Computed values

SrRhSn (P4/nmm) / HSEsol / calculated band-gap energy 0.0 eV